First-principles data

BaGe2Mn2 (I4/mmm), substitutional K on the Ba site (K(Ba)), sublattice concentration 1/5
functional: PBEsol+DMFT
largest long-lived d-shell local moment in the paramagnetic state: 2.475 μB
maximum short-time (τ = 0) d-shell moment: 2.960 μB

W4MoGe5Si5 (Cm)
functional: rev-vdW-DF2
density of electronic states g(E) within roughly 0.4 eV on either side of the Fermi level: 0.193 states/eV per atom

CaNi4O8 (R-3m), Si substituting for Ni (site 2 of 2), 1 in 8
functional: WC
density of electronic states g(E) within roughly 0.4 eV on either side of the Fermi level: 0.529 states/eV per atom
spin polarization ratio near the Fermi energy: 40.21 %
total magnetization of the cell: 3.772 μB
largest on-site spin moment: 1.265 μB

rock-salt magnesium selenide (Fm-3m), substitutional Si on the Se site (Si(Se)), sublattice concentration 1/27
functional: HSE06
remark: doubtful: it includes the strain energy of another functional's geometry
ΔE_sub: 5.11 eV

CaRhSn2 (Cmcm), (001) face, 7.5 Å slab
functional: PBEsol
γ_surf: 1.06 J/m2

AlGa2P2Sb (Imm2)
functional: HSE06
calculated energy gap: 1.45 eV

GeHgSe (P3m1), (11-20) face, 5.9 Å slab
functional: HSE06
remark: doubtful: this k-mesh is coarse for a metal
VBM depth below vacuum: 4.49 eV

Ag5Sn (Cmmm), (010) face, 12.1 Å slab
functional: vdW-DF2
work function: 4.68 eV

Nb2PtS6, neutral missing S atom (v(S)) (site 1 of 3) in a sheet, 27 atoms per supercell
functional: WC
density of electronic states g(E) within roughly 0.4 eV on either side of the Fermi level: 0.290 states/eV per atom

BiKP2Se6 (P21), substitutional Ge on the Bi site (Ge(Bi)), sublattice concentration 1/4
functional: RS-DDH
calculated largest energy gap near the Fermi level: 1.702 eV
total magnetization of the cell: 1 μB
largest on-site spin moment: 0.186 μB

MoTe6W2 (P3m1)
functional: GW (G₀W₀@r2SCAN)
calculated largest energy gap near the Fermi level: 1.270 eV
calculated HOMO-LUMO gap: 1.270 eV

Ga4PdSc5 (P4/mmm), (101) face, 13.0 Å slab
functional: r2SCAN+SOC
work function: 3.65 eV

Sc3Ge4 (Cmcm), neutral Ge interstitial, 42-atom cell, Ge-rich
functional: LDA
remark: doubtful: it includes the strain energy of another functional's geometry
formation energy: 0.91 eV

Ga2PdSr (R-3m)
functional: r2SCAN-L
density of electronic states g(E) within roughly 0.2 eV on either side of the Fermi level: 0.796 states/eV per atom
mean magnitude of the group velocity on the Fermi surface: 4.541 10⁵ m/s

In5Pt11 (P2/m), neutral Pt-on-In antisite (Pt(In)) (next to 12 Pt), Pt-rich case, periodic cell with 32 atoms
functional: r²SCAN
formation energy: 0.74 eV

manganese fluorotitanate (R-3), neutral interstitial Ti (Ti(i)), relative to the pure elements, supercell of 32 atoms
functional: r²SCAN
formation energy: -0.36 eV

AlMo6Ti (C2/m), neutral interstitial C atom (C(i)), relative to the pure elements, supercell of 24 atoms
functional: HSE06
remark: doubtful: it includes the strain energy of another functional's geometry
formation energy: 0.06 eV

Nb4NiP (P4/mcc), (101) face, 7.7 Å slab
functional: HSE06
density of electronic states g(E) within roughly 0.2 eV on either side of the Fermi level: 0.692 states/eV per atom

MgO6Zn5 (C2/m), (100) face, 19.1 Å slab
functional: HSE06
calculated energy gap: 2.72 eV

AgCa5Pd4 (P4/mmm), (101) face, 10.3 Å slab
functional: r2SCAN+SOC
density of electronic states g(E) within roughly 0.2 eV on either side of the Fermi level: 0.446 states/eV per atom

Ba2Ag3Al4Sn (C222), Ge substituting for Al (site 3 of 3), 1 in 12
functional: PBEsol
remark: doubtful
ΔE_sub: -0.31 eV

Ag2KO4V (I-42m), neutral vanadium-on-Ag antisite, 32 atoms per supercell
functional: AM05
remark: doubtful: the moment doesn't fit the electron count, so bands are partly filled on this k-mesh
total magnetization of the cell: 3.48 μB
largest on-site spin moment: 1.852 μB

Mn12Th (I4/mmm), substitutional Fe on the Mn site (Fe(Mn)) (14-fold site), sublattice concentration 1/24
functional: SevenNet-l3i5 (machine-learned potential)
ΔE_sub: 0.02 eV

K3SiF7 (P4/mbm), neutral F vacancy (3-fold site), 44-atom cell
functional: r²SCAN
total magnetization of the cell: 1 μB
largest on-site spin moment: 0.219 μB

O4TiV (Pmma)
functional: PBEsol
enthalpy of formation: -2.75 eV per atom

Al3As2P (P63mc), (10-10) face, 3.4 Å slab
functional: HSE06
VBM depth below vacuum: 6.16 eV

Ba4Hg2AsP3 (P1)
functional: PBEsol
calculated energy gap: 0.25 eV

Sc4Pt2AgZn (R-3m)
functional: AM05
density of electronic states g(E) within roughly 0.2 eV on either side of the Fermi level: 0.661 states/eV per atom

Y2Pt3ZnGa4 (C222), Au substituting for Pt (4-fold site), 1 in 9
functional: HSE06
density of electronic states g(E) within roughly 0.4 eV on either side of the Fermi level: 0.410 states/eV per atom

TaNb3Co12 (Im-3m)
functional: PBEsol
density of electronic states g(E) within roughly 0.4 eV on either side of the Fermi level: 1.088 states/eV per atom
mixing energy relative to TaCo3 and NbCo3 in the Pm-3m structure: 0.121 meV per atom

BFe2Rh6 (Fm-3m), (111) face, 17.9 Å slab
functional: HSE06
remark: doubtful
work function: 4.59 eV

SiY3, (010) thin film, approximately 14 Å thick, with Lu on the outermost Y sites
functional: PBEsol
density of electronic states g(E) within roughly 0.2 eV on either side of the Fermi level: 1.176 states/eV per atom